- Ge(100)-(2×1), with one Cl on each dimer atom: HSE06//r²SCAN+rVV10 (remark: a thin slab's edges, which may be those of its other face) E$_{V}$ relative to E$_{vac}$ -6.63 eV, energy of the bottom of the conduction band, with the vacuum level as zero -4.96 eV
- oxygen vacancy near the interface of silicon (001) with Al$_{2}$O$_{3}$, defect 5.4 Å deep in amorphous Al$_{2}$O$_{3}$ from its interface (no. 1) with the top surface of (001)-oriented Si, at a site bound to 4 Al: HSE06 hybrid DFT (remark: one site in one model; a metastable level; this method missed its lab check; includes rebonding) ΔQ between the relaxed geometries of charge states +1 and 0 10.5 amu^½ Å
- rhombohedral ZnInGaO$_{4}$ (zinc indium gallium oxide) in R3m, substitutional germanium impurity at the indium site (GeIn), chemical potentials referenced to the elemental phases: rev-vdW-DF2 with HSE06 band edges (remark: not checked against measurements) ΔH$_{f}$ (E$_{F}$ = E$_{VBM}$ + E$_{g}$/2) -0.71 eV, lowest-formation-energy charge state at midgap 1 e
- amorphous oxide with a metal composition of In:Ga:Zn = 10:1:1, O atom (neighbours In at 2.04 Å (which has 5 O), In at 2.07 Å (6 O), In at 2.14 Å (6 O), In at 2.45 Å (7 O)), defect-free, quenched sample 4, rearranged to a lower-energy structure, broadened by 1 eV, energy axis aligned to the experimental ZnO peak: r²SCAN with a full core hole (remark: not checked against measurements; a learned potential made the glass) O K-edge XAS peak cross-section (1st of 3 peaks) 1.05 Mb, O K-edge XAS peak cross-section (peak 2 of 3) 0.90 Mb, peak absorption cross section σ$_{peak}$ at the oxygen K edge (3rd peak out of 3) 0.36 Mb
- clean CoSi$_{2}$(111) surface with Si–Co–Si trilayer termination, C atom (in C6H18N3Si; bonded to 3 H and N; one of 6 alike) of reacted SiH(NMe2)3 (split into C6H18N3Si (on Co and Si) and H (on Co)), coverage 0.91 × 10¹⁴ cm⁻²: PBEsol ΔSCF on r²SCAN+rVV10 geometries (remark: its lab check passed, but had no case like this; other products may be lower) binding energy of the C 1s photoemission line (zero at the Fermi level, calibrated using one measured line) 285.89 eV
- amorphous oxide with a metal composition of In:Ga:Zn = 1:3:2, Ga atom (bonded to 4 O at 1.82 to 1.85 Å), quenched structure 2, no defects: LAK on r²SCAN geometries (remark: such values missed their lab check; a learned potential made the glass) ⁷¹Ga quadrupole coupling constant (C_Q) -12.2 MHz
- (100) surface of copper carrying 3.9 F per nm² on the terrace, etch step *CuF + *F → CuF2(g) (the Cu is an adatom, and takes F from the terrace), surface area of 1.01 nm² per cell: transition-state theory on RPBE//r²SCAN+rVV10 (remark: not checked against measurements; a higher saddle may lie on the way; the products lie above the transition state) base-10 logarithm of the rate constant over the barrier, in s⁻¹, at 25 °C 11.0, base-10 logarithm of the rate constant over the barrier, in s⁻¹, at 250 °C 11.8, base-10 logarithm of the rate constant over the barrier, in s⁻¹, at 600 °C 12.2
- cleavage of the Ge–Si bond by H$_{3}$PO$_{4}$ in water for the GeH$_{2}$(SiH$_{3}$)-SiH$_{3}$ cluster model of SiGe, adduct-free direct pathway, 1 M etchant, 3 added explicit waters: r²SCAN-D4/SMD//B3LYP-D4 (remark: this method missed its lab check) ΔG(separated reactants → reactant complex) at 25 °C 30.8 kJ/mol, transition-state free energy at 25 °C for germanium–oxygen bond formation, germanium–silicon bond cleavage and 3 hydrogen transfers, referenced to infinitely separated reactants 175.5 kJ/mol, ΔG$_{PC}$ relative to isolated reactants (T = 25 °C) 21.0 kJ/mol
- bond scission of adsorbed CH$_{2}$CHCHCH$_{2}$O that gives CH$_{2}$CHCHCH$_{2}$* and O* on ruthenium (10-15): harmonic transition-state theory on RPBE//rev-vdW-DF2 log₁₀ of the forward rate constant k$_{f}$ (s⁻¹) at 200 °C 5.5, log₁₀ of the forward rate constant k$_{f}$ (s⁻¹) at 300 °C 6.9, log₁₀ of the forward rate constant k$_{f}$ (s⁻¹) at 400 °C 7.9, log10(k$_{rev}$/s⁻¹) at 300 °C, per site at unit coverages -3.6
- gaseous IrOCl⁺, doublet, cation of: chlorooxoiridium: ωB97M-V//ωB97X-D3(BJ) relative electronic energy of the quartet state (doublet = 0) 0.45 eV
- freestanding (111)-oriented film of cubic HfO$_{2}$ (P-43m, 8 cation layers thick), clean surface, symmetry-constrained: one-shot HSE06 on r²SCAN+rVV10 orbitals and geometries (remark: not checked against measurements) energy of the parent bulk crystal relative to the bulk monoclinic (P21/c) phase 184.8 meV per cation
- amorphous Al2O3 with 7.2 F per nm², surface O atom (bonded to 2 Al, and to Si of the adsorbate; 2.1 Å below the adsorbate-free surface's top heavy atom) beside reacted SiF4 (split into F3Si (on Al, F and O) and F (on Al)), coverage 0.90 per nm²: r²SCAN ΔSCF on r²SCAN+rVV10 geometries (remark: its lab check passed, but had no case like this; one small patch, and a learned potential made the glass; the surface is metastable, as it has a lower form; other products may be lower) BE(O 1s) relative to E$_{vac}$ of the surface prior to adsorption (single-line experimental calibration) 539.16 eV, O 1s core-level shift with respect to the substrate line 1.44 eV, O 1s core-level shift excluding final-state screening, relative to the same line of the substrate 0.93 eV, final-state component of the O 1s CLS (referenced to the substrate line) 0.51 eV